First-principles data

amorphous indium gallium oxide with an atomic In:Ga ratio of 2:1, In atom (bonded to 6 O; 3.44 Å from the defect) at interstitial H (charge +1; as a hydroxyl; nearest metals In at 2.5 Å, In at 2.6 Å, Ga at 2.6 Å, In at 3.0 Å and In at 3.3 Å)
functional: r2SCAN
remark: not checked against measurements; a learned potential made the glass; without the cell's charged background, about 0.2 eV higher per unit of positive charge; with the core hole its sign may differ
initial-state In 1s core-level binding energy shift relative to the In average in the defect-free film: -0.02 eV
ΔEB(In 1s, initial state) with respect to the same site in the defect-free cell: 0.03 eV

amorphous phase of In-Ga-Zn-O with 5:1:6 cation stoichiometry, In atom (with a share of the trapped electrons; neighbours O at 2.05, 2.18 and 2.18 Å; nearest metal In at 2.89 Å; 1.56 Å from the defect) at an O vacancy (charge 0; the missing O was bonded to 2 In and 2 Zn; nearest metals In at 1.6 Å, In at 1.9 Å, Zn at 2.3 Å, Zn at 2.7 Å and Zn at 2.9 Å)
functional: r2SCAN
remark: not checked against measurements; a learned potential made the glass; with the core hole its sign may differ
initial-state In 1s core-level binding energy shift relative to the In average in the defect-free film: 0.05 eV
ΔEB(In 1s, initial state) with respect to the same site in the defect-free cell: 0.35 eV

amorphous indium zinc oxide with an atomic In:Zn ratio of 1:3, In atom (bonded to 5 O; 3.81 Å from the defect) at interstitial H (charge -1; as a hydroxyl; nearest metals Zn at 2.3 Å, Zn at 2.4 Å, Zn at 2.5 Å, Zn at 2.5 Å and Zn at 2.5 Å)
functional: r2SCAN
remark: not checked against measurements; a learned potential made the glass; it may ionize in a larger cell; metals trap two of the electrons, and in HSE06 such forms are almost never as stable as charge +1; without the cell's charged background, about 0.2 eV higher per unit of positive charge; with the core hole its sign may differ
initial-state In 1s core-level binding energy shift relative to the In average in the defect-free film: -0.48 eV
ΔEB(In 1s, initial state) with respect to the same site in the defect-free cell: 0.05 eV

In₂O₃ with an amorphous structure, In atom (with a share of the trapped electrons; neighbours O at 2.14, 2.20, 2.20, 2.28 and 2.30 Å; nearest metal In at 3.14 Å; 2.22 Å from the defect) at an O vacancy (charge 0; the missing O was bonded to 4 In; nearest metals In at 2.0 Å, In at 2.2 Å, In at 2.5 Å, In at 2.5 Å and In at 3.4 Å)
functional: r2SCAN
remark: not checked against measurements; a learned potential made the glass; it may ionize in a larger cell; with the core hole its sign may differ
initial-state In 1s core-level binding energy shift relative to the In average in the defect-free film: 0.22 eV
ΔEB(In 1s, initial state) with respect to the same site in the defect-free cell: 0.12 eV

amorphous phase of In-Ga-Zn-O with 3:1:2 cation stoichiometry, In atom (bonded to 5 O; 2.78 Å from the defect) at interstitial H (charge +1; as a hydroxyl; nearest metals Zn at 2.5 Å, In at 2.5 Å, In at 2.8 Å, In at 2.9 Å and Ga at 2.9 Å)
functional: r2SCAN
remark: not checked against measurements; a learned potential made the glass; without the cell's charged background, about 0.2 eV higher per unit of positive charge; with the core hole its sign may differ
initial-state In 1s core-level binding energy shift relative to the In average in the defect-free film: 0.79 eV
ΔEB(In 1s, initial state) with respect to the same site in the defect-free cell: 0.13 eV

amorphous phase of In-Ga-Zn-O with 1:1:2 cation stoichiometry, In atom (bonded to 5 O; 3.07 Å from the defect) at interstitial H (charge -1; as a hydroxyl; nearest metals Ga at 2.3 Å, Zn at 2.4 Å, In at 3.0 Å, Ga at 3.1 Å and In at 3.1 Å)
functional: r2SCAN
remark: not checked against measurements; a learned potential made the glass; it may ionize in a larger cell; metals trap two of the electrons, and in HSE06 such forms are almost never as stable as charge +1; without the cell's charged background, about 0.2 eV higher per unit of positive charge; with the core hole its sign may differ
initial-state In 1s core-level binding energy shift relative to the In average in the defect-free film: -0.40 eV
ΔEB(In 1s, initial state) with respect to the same site in the defect-free cell: -0.10 eV

amorphous phase of In-Ga-Zn-O with 3:2:1 cation stoichiometry, In atom (bonded to 5 O; 2.53 Å from the defect) at interstitial H (charge +1; as a hydroxyl; nearest metals Ga at 2.4 Å, In at 2.5 Å, In at 2.8 Å, In at 2.9 Å and In at 3.0 Å)
functional: r2SCAN
remark: not checked against measurements; a learned potential made the glass; without the cell's charged background, about 0.2 eV higher per unit of positive charge; with the core hole its sign may differ
initial-state In 1s core-level binding energy shift relative to the In average in the defect-free film: 0.35 eV
ΔEB(In 1s, initial state) with respect to the same site in the defect-free cell: 0.46 eV

amorphous phase of In-Ga-Zn-O with 2:3:1 cation stoichiometry, In atom (bonded to 5 O; to 4 O without the defect; 2.58 Å from the defect) at an O vacancy holding two H (charge +2; as one H on metal and a hydroxyl; the missing O was bonded to 1 In and 2 Ga; nearest metals Ga at 1.9 Å, In at 1.9 Å, Ga at 3.1 Å, Ga at 3.2 Å and Ga at 3.6 Å)
functional: r2SCAN
remark: not checked against measurements; a learned potential made the glass; includes a lasting rearrangement of the glass; without the cell's charged background, about 0.2 eV higher per unit of positive charge; with the core hole its sign may differ
initial-state In 1s core-level binding energy shift relative to the In average in the defect-free film: 0.06 eV
ΔEB(In 1s, initial state) with respect to the same site in the defect-free cell: -0.23 eV

amorphous indium zinc oxide with an atomic In:Zn ratio of 1:2, In atom (bonded to 6 O; 3.91 Å from the defect) at an O vacancy holding one H (charge +1; as H on metal; the missing O was bonded to 5 Zn; nearest metals Zn at 1.9 Å, Zn at 2.0 Å, Zn at 2.1 Å, Zn at 2.4 Å and Zn at 2.5 Å)
functional: r2SCAN
remark: not checked against measurements; a learned potential made the glass; without the cell's charged background, about 0.2 eV higher per unit of positive charge; with the core hole its sign may differ
initial-state In 1s core-level binding energy shift relative to the In average in the defect-free film: -0.24 eV
ΔEB(In 1s, initial state) with respect to the same site in the defect-free cell: -0.05 eV

amorphous phase of In-Ga-Zn-O with 2:1:3 cation stoichiometry, In atom (bonded to 5 O; 3.92 Å from the defect) at interstitial H (charge +1; as a hydroxyl; nearest metals Zn at 2.4 Å, Ga at 2.4 Å, In at 2.4 Å, Zn at 2.6 Å and In at 2.7 Å)
functional: r2SCAN
remark: not checked against measurements; a learned potential made the glass; includes a lasting rearrangement of the glass; without the cell's charged background, about 0.2 eV higher per unit of positive charge; with the core hole its sign may differ
initial-state In 1s core-level binding energy shift relative to the In average in the defect-free film: 0.01 eV
ΔEB(In 1s, initial state) with respect to the same site in the defect-free cell: -0.17 eV

amorphous phase of In-Ga-Zn-O with 1:4:1 cation stoichiometry, In atom (bonded to 6 O; 3.69 Å from the defect) at an O vacancy (charge +2; the missing O was bonded to 1 In, 2 Ga and 1 Zn; nearest metals Ga at 1.9 Å, Zn at 2.2 Å, In at 2.3 Å, Ga at 2.4 Å and Ga at 3.5 Å)
functional: r2SCAN
remark: not checked against measurements; a learned potential made the glass; includes a lasting rearrangement of the glass; without the cell's charged background, about 0.2 eV higher per unit of positive charge; with the core hole its sign may differ
initial-state In 1s core-level binding energy shift relative to the In average in the defect-free film: 0.12 eV
ΔEB(In 1s, initial state) with respect to the same site in the defect-free cell: 0.05 eV

amorphous In-Ga oxide (In:Ga = 1:5), In atom (bonded to 5 O; 2.91 Å from the defect) at an O vacancy (charge +2; the missing O was bonded to 3 Ga; nearest metals Ga at 1.6 Å, Ga at 2.0 Å, Ga at 2.1 Å, In at 2.9 Å and Ga at 3.6 Å)
functional: r2SCAN
remark: not checked against measurements; a learned potential made the glass; without the cell's charged background, about 0.2 eV higher per unit of positive charge; with the core hole its sign may differ
initial-state In 1s core-level binding energy shift relative to the In average in the defect-free film: 0.22 eV
ΔEB(In 1s, initial state) with respect to the same site in the defect-free cell: 0.31 eV

amorphous indium zinc oxide with an atomic In:Zn ratio of 5:1, In atom (bonded to 6 O; 2.97 Å from the defect) at interstitial H (charge +1; as a hydroxyl; nearest metals Zn at 2.4 Å, In at 2.6 Å, In at 2.7 Å, In at 2.8 Å and Zn at 2.8 Å)
functional: r2SCAN
remark: not checked against measurements; a learned potential made the glass; without the cell's charged background, about 0.2 eV higher per unit of positive charge; with the core hole its sign may differ
initial-state In 1s core-level binding energy shift relative to the In average in the defect-free film: -0.21 eV
ΔEB(In 1s, initial state) with respect to the same site in the defect-free cell: -0.11 eV

amorphous indium zinc oxide with an atomic In:Zn ratio of 2:1, In atom (with a share of the trapped electrons; neighbours O at 2.12, 2.12 and 2.18 Å; nearest metal In at 2.85 Å; 3.11 Å from the defect) at interstitial H (charge -1; as a hydroxyl; nearest metals Zn at 2.4 Å, In at 2.5 Å, Zn at 2.6 Å, In at 2.8 Å and In at 3.1 Å)
functional: r2SCAN
remark: not checked against measurements; a learned potential made the glass; metals trap two of the electrons, and in HSE06 such forms are almost never as stable as charge +1; includes a lasting rearrangement of the glass; without the cell's charged background, about 0.2 eV higher per unit of positive charge; with the core hole its sign may differ
initial-state In 1s core-level binding energy shift relative to the In average in the defect-free film: 0.57 eV
ΔEB(In 1s, initial state) with respect to the same site in the defect-free cell: -0.08 eV

amorphous In-Zn oxide (In:Zn = 1:5), In atom (bonded to 4 O and 1 H; to 5 O without the defect; 1.91 Å from the defect) at an O vacancy holding one H (charge +1; as H on metal; the missing O was bonded to 1 In and 3 Zn; nearest metals In at 2.0 Å, Zn at 2.1 Å, Zn at 2.3 Å, Zn at 3.1 Å and Zn at 3.2 Å)
functional: r2SCAN
remark: not checked against measurements; a learned potential made the glass; without the cell's charged background, about 0.2 eV higher per unit of positive charge; with the core hole its sign may differ
initial-state In 1s core-level binding energy shift relative to the In average in the defect-free film: 0.51 eV
ΔEB(In 1s, initial state) with respect to the same site in the defect-free cell: 0.31 eV

amorphous phase of In-Ga-Zn-O with 3:1:1 cation stoichiometry, In atom (bonded to 4 O; 3.68 Å from the defect) at an O vacancy (charge 0; the missing O was bonded to 2 In and 2 Zn; nearest metals Zn at 1.4 Å, Zn at 1.5 Å, In at 2.4 Å, In at 2.6 Å and Zn at 3.6 Å)
functional: r2SCAN
remark: not checked against measurements; a learned potential made the glass; with the core hole its sign may differ
initial-state In 1s core-level binding energy shift relative to the In average in the defect-free film: 0.00 eV
ΔEB(In 1s, initial state) with respect to the same site in the defect-free cell: -0.04 eV

amorphous indium gallium oxide with an atomic In:Ga ratio of 1:1, In atom (bonded to 5 O; 3.69 Å from the defect) at an O vacancy (charge 0; the missing O was bonded to 2 In and 1 Ga; nearest metals Ga at 1.6 Å, In at 2.0 Å, In at 2.3 Å, In at 3.6 Å and In at 3.7 Å)
functional: r2SCAN
remark: not checked against measurements; a learned potential made the glass; with the core hole its sign may differ
initial-state In 1s core-level binding energy shift relative to the In average in the defect-free film: -0.01 eV
ΔEB(In 1s, initial state) with respect to the same site in the defect-free cell: 0.03 eV

amorphous indium gallium oxide with an atomic In:Ga ratio of 3:1, In atom (bonded to 7 O; 3.89 Å from the defect) at interstitial H (charge -1; as H on metal; nearest metals Ga at 1.6 Å, Ga at 2.9 Å, In at 2.9 Å, In at 3.0 Å and Ga at 3.2 Å)
functional: r2SCAN
remark: not checked against measurements; a learned potential made the glass; usually not the lowest form at this charge; without the cell's charged background, about 0.2 eV higher per unit of positive charge; with the core hole its sign may differ
initial-state In 1s core-level binding energy shift relative to the In average in the defect-free film: 0.13 eV
ΔEB(In 1s, initial state) with respect to the same site in the defect-free cell: -0.01 eV

amorphous In-Ga oxide (In:Ga = 1:2), In atom (bonded to 5 O and 1 H; to 5 O without the defect; 1.91 Å from the defect) at interstitial H (charge -1; as H on metal; nearest metals Ga at 1.7 Å, In at 1.9 Å, Ga at 3.1 Å, Ga at 3.2 Å and In at 3.2 Å)
functional: r2SCAN
remark: not checked against measurements; a learned potential made the glass; usually not the lowest form at this charge; includes a lasting rearrangement of the glass; without the cell's charged background, about 0.2 eV higher per unit of positive charge; with the core hole its sign may differ
initial-state In 1s core-level binding energy shift relative to the In average in the defect-free film: -0.36 eV
ΔEB(In 1s, initial state) with respect to the same site in the defect-free cell: -0.24 eV

amorphous phase of In-Ga-Zn-O with 4:1:1 cation stoichiometry, In atom (bonded to 5 O; 3.78 Å from the defect) at interstitial H (charge -1; as H on metal; nearest metals Ga at 1.6 Å, In at 2.0 Å, In at 3.1 Å, In at 3.3 Å and In at 3.4 Å)
functional: r2SCAN
remark: not checked against measurements; a learned potential made the glass; usually not the lowest form at this charge; includes a lasting rearrangement of the glass; without the cell's charged background, about 0.2 eV higher per unit of positive charge; with the core hole its sign may differ
initial-state In 1s core-level binding energy shift relative to the In average in the defect-free film: 0.05 eV
ΔEB(In 1s, initial state) with respect to the same site in the defect-free cell: -0.03 eV

amorphous phase of In-Ga-Zn-O with 10:1:1 cation stoichiometry, In atom (bonded to 4 O; to 5 O without the defect; 2.52 Å from the defect) at an O vacancy holding one H (charge +1; as H on metal; the missing O was bonded to 3 In and 1 Ga; nearest metals Ga at 1.9 Å, In at 2.3 Å, In at 2.5 Å, In at 2.8 Å and In at 3.5 Å)
functional: r2SCAN
remark: not checked against measurements; a learned potential made the glass; without the cell's charged background, about 0.2 eV higher per unit of positive charge; with the core hole its sign may differ
initial-state In 1s core-level binding energy shift relative to the In average in the defect-free film: 0.39 eV
ΔEB(In 1s, initial state) with respect to the same site in the defect-free cell: 0.41 eV

low-density a-InGaZnO₄ model with ρ = 4.75 g·cm⁻³, In atom (bonded to 5 O; 3.94 Å from the defect) at an O vacancy holding one H (charge -1; as H on metal; the missing O was bonded to 2 In, 1 Ga and 1 Zn; nearest metals In at 1.7 Å, Ga at 2.0 Å, In at 2.4 Å, Zn at 2.7 Å and Zn at 3.4 Å)
functional: r2SCAN
remark: not checked against measurements; a learned potential made the glass; it may ionize in a larger cell; metals trap two of the electrons, and in HSE06 such forms are almost never as stable as charge +1; without the cell's charged background, about 0.2 eV higher per unit of positive charge; with the core hole its sign may differ
initial-state In 1s core-level binding energy shift relative to the In average in the defect-free film: -0.34 eV
ΔEB(In 1s, initial state) with respect to the same site in the defect-free cell: 0.06 eV

amorphous indium zinc oxide with an atomic In:Zn ratio of 1:1, In atom (bonded to 5 O; to 6 O without the defect; 2.85 Å from the defect) at an O vacancy holding two H (charge 0; as two H on metals; the missing O was bonded to 3 In and 1 Zn; nearest metals Zn at 1.9 Å, In at 2.1 Å, In at 2.2 Å, In at 2.8 Å and In at 3.0 Å)
functional: r2SCAN
remark: not checked against measurements; a learned potential made the glass; with the core hole its sign may differ
initial-state In 1s core-level binding energy shift relative to the In average in the defect-free film: 0.29 eV
ΔEB(In 1s, initial state) with respect to the same site in the defect-free cell: 0.16 eV

amorphous phase of In-Ga-Zn-O with 1:3:6 cation stoichiometry, In atom (bonded to 6 O; 2.67 Å from the defect) at an O vacancy holding two H (charge +2; as one H on metal and a hydroxyl; the missing O was bonded to 2 Ga and 1 Zn; nearest metals Ga at 1.8 Å, Ga at 1.9 Å, Zn at 2.6 Å, Zn at 3.2 Å and Ga at 3.4 Å)
functional: r2SCAN
remark: not checked against measurements; a learned potential made the glass; without the cell's charged background, about 0.2 eV higher per unit of positive charge; with the core hole its sign may differ
initial-state In 1s core-level binding energy shift relative to the In average in the defect-free film: -0.07 eV
ΔEB(In 1s, initial state) with respect to the same site in the defect-free cell: 0.37 eV

amorphous phase of In-Ga-Zn-O with 5:1:3 cation stoichiometry, In atom (bonded to 5 O; 3.66 Å from the defect) at an O vacancy holding two H (charge +2; as one H on metal and a hydroxyl; the missing O was bonded to 2 In and 2 Zn; nearest metals In at 1.9 Å, Zn at 2.1 Å, Zn at 2.2 Å, In at 2.6 Å and Zn at 3.7 Å)
functional: r2SCAN
remark: not checked against measurements; a learned potential made the glass; without the cell's charged background, about 0.2 eV higher per unit of positive charge; with the core hole its sign may differ
initial-state In 1s core-level binding energy shift relative to the In average in the defect-free film: 0.05 eV
ΔEB(In 1s, initial state) with respect to the same site in the defect-free cell: -0.01 eV

amorphous phase of In-Ga-Zn-O with 1:2:1 cation stoichiometry, In atom (bonded to 5 O; 2.63 Å from the defect) at interstitial H (charge +1; as a hydroxyl; nearest metals In at 2.6 Å, Zn at 2.7 Å, In at 2.8 Å, Zn at 2.9 Å and In at 3.0 Å)
functional: r2SCAN
remark: not checked against measurements; a learned potential made the glass; without the cell's charged background, about 0.2 eV higher per unit of positive charge; with the core hole its sign may differ
initial-state In 1s core-level binding energy shift relative to the In average in the defect-free film: 0.36 eV
ΔEB(In 1s, initial state) with respect to the same site in the defect-free cell: 0.28 eV